According to PBE+D3(BJ), Br1 I2 Pb1 Rb1 (Pmmm, orthorhombic) (at 4 GPa) has a mean electron effective mass of 0.27 m_e.

According to SevenNet-0+D3(BJ) (machine-learned potential), ordered In0.125Ga0.875S (P3m1, trigonal) has a lowest optical phonon at the zone centre (negative if imaginary) of 14.14 cm⁻¹.

At the PBE level, Au1 Ga1 Ge1 Se4 (I-4, tetragonal) (shear strain of +2.25% between the [001] and [100] directions) shows an energy relative to the unstrained cell of 0.961 meV/atom and a shear stress of 0.531 GPa.

According to PBE+D3(BJ), InGaSe2 (P63mc) has a mean electron effective mass of 0.08 m_e.

At the PBE level, Ge2 In1 Sb1 Te5 (Cm, monoclinic) (biaxial ε∥ = +4.5%, (100) plane) shows a longest distance from Ge to its first shell of neighbours of 3.551 Å.

At the PBE0@PBE level, a 2D sheet of ordered AlTe0.5Se0.5 (biaxial strain ε∥ = +2%) (remark: doubtful) shows an electron affinity of 3.2 eV.

According to WC, BaFeF4 (Cmc21) (spins ferromagnetic) has a formation energy of -3.0 eV/atom.

According to PBE, B2 ZrCu (biaxial ε∥ = +0.75%, (001) plane) (remark: doubtful) has a mean in-plane stress, positive in tension of 0.240 GPa.

At the PBE level, Cd3 Mg1 S2 Se2 (P3m1, trigonal) shows a lowest optical phonon at the zone centre (negative if imaginary) of 31.88 cm⁻¹.

According to r²SCAN, ReSSe (P63mc) (remark: doubtful: the k-mesh, or the interpolation on it, may be too coarse) has a density of states within about 0.2 eV of the Fermi level of 0.695 states/eV per atom.

At the PBEsol level, ordered AlP0.75As0.25 (R3m, rhombohedral) shows a volume of 21 Å³/atom.

According to LDA+U, ordered Hf0.75Ti0.25O2 (C222, orthorhombic) (under biaxial strain of +2% in the (001) plane, other dimensions fixed) (remark: doubtful) has a hole mass (harmonic mean over directions) of 2.323 m_e.

According to PET-OMAD-S (machine-learned potential), C1 Si1 Zr2 (Pmc21, orthorhombic) (remark: without LO-TO splitting) has a highest zone-center phonon frequency of 456 cm-1.

According to optB86b-vdW, ordered Sn0.1Si0.4Ge0.5 (I-4, tetragonal) (uniaxial strain ∥ [001]: +1%) has a mean electron effective mass of 0.26 m_e.

According to PBE+U, CsCrGeO4 (Pna21) has a volume of 19 Å³/atom.

At the PET-OMat-S (machine-learned potential) level, Al1 Br1 Cu1 N1 (R3m, rhombohedral) shows an elastic constant C44 of 7.08 GPa and a Poisson's ratio (Hill average) of 0.319.